| crystal | symmetry | functional | electrons per atom (filled shells, In 5p) | band centre from the Fermi level (filled shells, In 5p) [eV] |
|---|---|---|---|---|
| Cu₃In₂Ni₃ | Pmmm | r²SCAN | 2.5 | -4.16 |